Compound	Case	Theory	Remark	Sn off-site displacement Δr [Å]
cubic aluminum phosphide	Sn_P, charge state +1, 2 unpaired electrons	DFT (r2SCAN)	rough, as its electronic state depends on the k-points	0.10